First-principles data

At the r2SCAN meta-GGA level, Mo_Sn-doped Zn2SnO4 (P4122) at 25% site fraction, 3.1×10²¹ Mo/cm³ (neutral dopants arranged periodically, fixed undoped r2SCAN cell, without spin-orbit interaction) (remark: not checked against measurements) shows a ΔE on doping, lowest split VBM level (majority spin) of -0.193 eV, a spectral weight (SW) of the lowest-energy majority-spin level arising from VBM splitting of 22 %, a dopant-induced shift ΔE of the second-lowest sublevel of the majority-spin valence-band edge of 0.017 eV and a spectral weight of the second-lowest-energy component of the split valence band maximum in the majority-spin channel of 71 %.
At the r2SCAN meta-GGA level, MgZnO2 (Pmc21) with Mo on 12.5% of the Zn sites (2.6×10²¹ cm⁻³) (ordered alloy, periodic array of neutral dopants, at the undoped r2SCAN lattice, site symmetry m, no spin-orbit coupling) (remark: not checked against measurements; the host is distorted throughout the cell; another form is close in energy, and other methods may prefer it; the valence band edge is ill-defined) shows a ΔE on doping, lowest split VBM level (majority spin) of -0.535 eV, a spectral weight (SW) of the lowest-energy majority-spin level arising from VBM splitting of 14 %, a dopant-induced shift ΔE of the second-lowest sublevel of the majority-spin valence-band edge of -0.072 eV and a spectral weight of the second-lowest-energy component of the split valence band maximum in the majority-spin channel of 38 %.
According to TASK on r²SCAN geometries, Ti_Sn-doped Zn2SnO4 (P4122) at 25% site fraction, 3.1×10²¹ Ti/cm³ (neutral dopants arranged periodically, fixed undoped r2SCAN cell, without spin-orbit interaction) (remark: not checked against measurements) has a doping-induced shift of the lowest VBM-derived level of -0.013 eV, a spectral weight carried by the lowest component of the split valence band maximum of 63 %, a change in energy with doping of the next-to-lowest level arising from valence band edge splitting of 0.032 eV and a spectral weight w of the second-lowest-lying state split from the VB edge of 33 %.
At the TASK on r²SCAN+rVV10 geometries level, 2H-MoSe2 (P63/mmc) with Hf on 4.17% of the Mo sites (6.7×10²⁰ cm⁻³) (bulk layered crystal, periodic array of neutral dopants, at the undoped r2SCAN+rVV10 lattice, no spin-orbit coupling) (remark: not checked against measurements; its carriers are neither clearly free nor bound; the valence band edge is ill-defined) shows a doping-induced shift of the lowest VBM-derived level of -0.526 eV, a spectral weight carried by the lowest component of the split valence band maximum of 13 %, a change in energy with doping of the next-to-lowest level arising from valence band edge splitting of 0.123 eV and a spectral weight w of the second-lowest-lying state split from the VB edge of 85 %.
According to LAK on r²SCAN+rVV10 geometries, 2H-MoS2 (space group P63/mmc) with Ru replacing 4.17% of the Mo atoms (7.7×10²⁰ cm⁻³) (bulk van der Waals crystal, ordered neutral dopants, lattice fixed at undoped-host r2SCAN+rVV10 values, mm2 (C2v) site, without spin-orbit coupling) (remark: not checked against measurements; another form is close in energy, and other methods may prefer it; the valence band edge is ill-defined) has a doping-induced shift of the lowest VBM-derived level of -0.120 eV, a spectral weight carried by the lowest component of the split valence band maximum of 70 %, a change in energy with doping of the next-to-lowest level arising from valence band edge splitting of 0.142 eV and a spectral weight w of the second-lowest-lying state split from the VB edge of 25 %.
According to HSE06 on r²SCAN geometries, ZnO (P63mc) with Mn on 6.25% of the Zn sites (2.6×10²¹ cm⁻³) (periodic array of neutral dopants, at the undoped r2SCAN lattice, no spin-orbit coupling) (remark: not checked against measurements; the valence band edge is ill-defined) has a ΔE on doping, lowest split VBM level (majority spin) of -0.131 eV, a spectral weight (SW) of the lowest-energy majority-spin level arising from VBM splitting of 62 %, a dopant-induced shift ΔE of the second-lowest sublevel of the majority-spin valence-band edge of 0.931 eV and a spectral weight of the second-lowest-energy component of the split valence band maximum in the majority-spin channel of 28 %.
According to r²SCAN on r²SCAN+rVV10 geometries, 2H-WS2 (P63/mmc) with Os on 4.17% of the W sites (7.7×10²⁰ cm⁻³) (bulk layered crystal, periodic array of neutral dopants, at the undoped r2SCAN+rVV10 lattice, site symmetry mm2, no spin-orbit coupling) (remark: not checked against measurements; the valence band edge is ill-defined) has a doping-induced shift of the lowest VBM-derived level of -0.117 eV, a spectral weight carried by the lowest component of the split valence band maximum of 78 %, a change in energy with doping of the next-to-lowest level arising from valence band edge splitting of 0.224 eV and a spectral weight w of the second-lowest-lying state split from the VB edge of 18 %.
According to LAK on r²SCAN geometries, Ce-doped α-Ga2O3 (R-3c) with 3.12% of the Ga sites substituted (1.3×10²¹ cm⁻³) (neutral dopants arranged periodically, fixed undoped r2SCAN cell, without spin-orbit interaction) (remark: not checked against measurements; dopant states pin the Fermi level, so the carrier count is an estimate; the valence band edge is ill-defined) has a ΔE on doping, lowest split VBM level (majority spin) of -0.049 eV, a spectral weight (SW) of the lowest-energy majority-spin level arising from VBM splitting of 34 %, a dopant-induced shift ΔE of the second-lowest sublevel of the majority-spin valence-band edge of 0.006 eV and a spectral weight of the second-lowest-energy component of the split valence band maximum in the majority-spin channel of 51 %.
According to LAK on r²SCAN+rVV10 geometries, 2H-MoTe2 (space group P63/mmc) with Sb replacing 2.08% of the Te atoms (5.4×10²⁰ cm⁻³) (layered bulk, neutral dopants in a periodic supercell, undoped r2SCAN+rVV10 lattice parameters, without SOC) (remark: not checked against measurements) has a doping-induced shift of the lowest VBM-derived level of -0.312 eV, a spectral weight carried by the lowest component of the split valence band maximum of 11 %, a change in energy with doping of the next-to-lowest level arising from valence band edge splitting of 0.092 eV and a spectral weight w of the second-lowest-lying state split from the VB edge of 88 %.
According to r2SCAN meta-GGA, cubic SrTiO3 (Pm-3m) doped with Sb on 3.7% of the Ti sites (6.2×10²⁰ cm⁻³) (neutral dopants arranged periodically, fixed undoped r2SCAN cell, without spin-orbit interaction) (remark: not checked against measurements; forms that distort the whole host were lower) has a doping-induced shift of the lowest VBM-derived level of -0.163 eV, a spectral weight carried by the lowest component of the split valence band maximum of 13 %, a change in energy with doping of the next-to-lowest level arising from valence band edge splitting of -0.029 eV and a spectral weight w of the second-lowest-lying state split from the VB edge of 86 %.
According to r2SCAN meta-GGA, P63mc 4H-SiC with 2.78% Be occupancy of the Si sublattice (1.3×10²¹ cm⁻³) (ordered neutral h-site dopants, 4 C neighbors, undoped-host lattice (r2SCAN), site sym. 3m, w/o SOC) (remark: not checked against measurements; another form is close in energy, and other methods may prefer it) has an energy of the lowest minority-spin VBM-derived level relative to the undoped VBM of -0.232 eV, a spectral weight of the lowest-energy component of the split valence band maximum in the minority-spin channel of 41 %, a doping-induced shift of the second-lowest level of the split valence band edge (minority spin) of 0.376 eV and a 2nd-lowest Ev sublevel spectral weight (minority spin) of 58 %.
At the HSE06 on r²SCAN geometries level, 3C-SiC:Pb (F-43m, [Pb] = 3.0×10²¹ cm⁻³, 6.25% of Si sites) (neutral dopants arranged periodically, fixed undoped r2SCAN cell, without spin-orbit interaction) (remark: not checked against measurements) shows a doping-induced shift of the lowest VBM-derived level of -0.844 eV, a spectral weight carried by the lowest component of the split valence band maximum of 11 %, a change in energy with doping of the next-to-lowest level arising from valence band edge splitting of 0.051 eV and a spectral weight w of the second-lowest-lying state split from the VB edge of 81 %.
At the LAK on r²SCAN geometries level, AlN (P63mc) at a doping level of 1.3×10²¹ cm⁻³ (2.78% substitution of N by As) (neutral dopants arranged periodically, fixed undoped r2SCAN cell, without spin-orbit interaction) (remark: not checked against measurements; the valence band edge is ill-defined) shows a doping-induced shift of the lowest VBM-derived level of -0.198 eV, a spectral weight carried by the lowest component of the split valence band maximum of 74 %, a change in energy with doping of the next-to-lowest level arising from valence band edge splitting of 0.763 eV and a spectral weight w of the second-lowest-lying state split from the VB edge of 23 %.
At the TASK on r²SCAN+rVV10 geometries level, O-substituted 2H-MoSe2 (P63/mmc, 6.25% of the Se sublattice, 2.0×10²¹ dopants/cm³) (layered bulk, neutral dopants in a periodic supercell, undoped r2SCAN+rVV10 lattice parameters, without SOC) (remark: not checked against measurements) shows a doping-induced shift of the lowest VBM-derived level of -0.585 eV, a spectral weight carried by the lowest component of the split valence band maximum of 12 %, a change in energy with doping of the next-to-lowest level arising from valence band edge splitting of 0.175 eV and a spectral weight w of the second-lowest-lying state split from the VB edge of 81 %.
At the r2SCAN meta-GGA level, cubic SrTiO3 (Pm-3m) doped with Cl on 1.23% of the O sites (6.2×10²⁰ cm⁻³) (neutral dopants arranged periodically, fixed undoped r2SCAN cell, without spin-orbit interaction) (remark: not checked against measurements; forms that distort the whole host were lower) shows a doping-induced shift of the lowest VBM-derived level of -0.052 eV, a spectral weight carried by the lowest component of the split valence band maximum of 64 %, a change in energy with doping of the next-to-lowest level arising from valence band edge splitting of -0.001 eV and a spectral weight w of the second-lowest-lying state split from the VB edge of 33 %.
At the LAK on r²SCAN geometries level, 3C-SiC:Tl (F-43m, [Tl] = 1.5×10²¹ cm⁻³, 3.12% of Si sites) (neutral dopants arranged periodically, fixed undoped r2SCAN cell, without spin-orbit interaction) (remark: not checked against measurements; its carriers are neither clearly free nor bound; the valence band edge is ill-defined) shows an energy of the lowest minority-spin VBM-derived level relative to the undoped VBM of -0.321 eV, a spectral weight of the lowest-energy component of the split valence band maximum in the minority-spin channel of 52 %, a doping-induced shift of the second-lowest level of the split valence band edge (minority spin) of 0.445 eV and a 2nd-lowest Ev sublevel spectral weight (minority spin) of 43 %.
At the TASK on r²SCAN geometries level, In-doped 4H-SiC (P6₃mc, 1.56% of Si sites substituted, 7.6×10²⁰ cm⁻³) (ordered neutral h-site dopants, 4 C neighbors, undoped-host lattice (r2SCAN), site sym. 3m, w/o SOC) (remark: not checked against measurements; another form is close in energy, and other methods may prefer it; its carriers are neither clearly free nor bound; the valence band edge is ill-defined) shows an energy of the lowest minority-spin VBM-derived level relative to the undoped VBM of -0.208 eV, a spectral weight of the lowest-energy component of the split valence band maximum in the minority-spin channel of 39 %, a doping-induced shift of the second-lowest level of the split valence band edge (minority spin) of 0.180 eV and a 2nd-lowest Ev sublevel spectral weight (minority spin) of 59 %.
At the HSE06 on r²SCAN geometries level, InGaZnO4 (space group R3m) doped with 3.1×10²¹ cm⁻³ I on 6.25% of the O sites (Ga and Zn in separate layers, periodic neutral dopants, site beside 1 Ga and 3 Zn, undoped r2SCAN lattice, no SOC) (remark: not checked against measurements; the structure may be peculiar to so small a cell; its carriers are neither clearly free nor bound; the valence band edge is ill-defined) shows a doping-induced shift of the lowest VBM-derived level of -0.403 eV, a spectral weight carried by the lowest component of the split valence band maximum of 19 %, a change in energy with doping of the next-to-lowest level arising from valence band edge splitting of 0.367 eV and a spectral weight w of the second-lowest-lying state split from the VB edge of 30 %.
According to TASK on r²SCAN geometries, GaN (P63mc) at a doping level of 1.2×10²¹ cm⁻³ (2.78% substitution of N by P) (neutral dopants arranged periodically, fixed undoped r2SCAN cell, without spin-orbit interaction) (remark: not checked against measurements) has a doping-induced shift of the lowest VBM-derived level of -0.243 eV, a spectral weight carried by the lowest component of the split valence band maximum of 43 %, a change in energy with doping of the next-to-lowest level arising from valence band edge splitting of 0.332 eV and a spectral weight w of the second-lowest-lying state split from the VB edge of 53 %.
According to TASK on r²SCAN geometries, Zn2SnO4 (P4122) with Sb on 6.25% of the Sn sites (7.7×10²⁰ cm⁻³) (periodic array of neutral dopants, at the undoped r2SCAN lattice, no spin-orbit coupling) (remark: not checked against measurements) has a doping-induced shift of the lowest VBM-derived level of -0.254 eV, a spectral weight carried by the lowest component of the split valence band maximum of 7 %, a change in energy with doping of the next-to-lowest level arising from valence band edge splitting of -0.012 eV and a spectral weight w of the second-lowest-lying state split from the VB edge of 91 %.
At the TASK on r²SCAN+rVV10 geometries level, 2H-MoSe2 (space group P63/mmc) with Zr replacing 4.17% of the Mo atoms (6.7×10²⁰ cm⁻³) (layered bulk, neutral dopants in a periodic supercell, undoped r2SCAN+rVV10 lattice parameters, without SOC) (remark: not checked against measurements; its carriers are neither clearly free nor bound; the valence band edge is ill-defined) shows a doping-induced shift of the lowest VBM-derived level of -0.528 eV, a spectral weight carried by the lowest component of the split valence band maximum of 13 %, a change in energy with doping of the next-to-lowest level arising from valence band edge splitting of 0.128 eV and a spectral weight w of the second-lowest-lying state split from the VB edge of 85 %.
According to r²SCAN on r²SCAN+rVV10 geometries, 2H-WSe2 (P63/mmc) with V on 12.5% of the W sites (2.0×10²¹ cm⁻³) (bulk layered crystal, periodic array of neutral dopants, at the undoped r2SCAN+rVV10 lattice, no spin-orbit coupling) (remark: not checked against measurements) has an energy of the lowest minority-spin VBM-derived level relative to the undoped VBM of -0.685 eV, a spectral weight of the lowest-energy component of the split valence band maximum in the minority-spin channel of 13 %, a doping-induced shift of the second-lowest level of the split valence band edge (minority spin) of 0.323 eV and a 2nd-lowest Ev sublevel spectral weight (minority spin) of 87 %.
According to LAK on r²SCAN geometries, As-substituted ZnSe (F-43m, 3.12% As occupancy on the Se site, 6.9×10²⁰ cm⁻³) (neutral dopants arranged periodically, fixed undoped r2SCAN cell, without spin-orbit interaction) (remark: not checked against measurements) has an energy of the lowest minority-spin VBM-derived level relative to the undoped VBM of -0.336 eV, a spectral weight of the lowest-energy component of the split valence band maximum in the minority-spin channel of 24 %, a doping-induced shift of the second-lowest level of the split valence band edge (minority spin) of 0.226 eV and a 2nd-lowest Ev sublevel spectral weight (minority spin) of 75 %.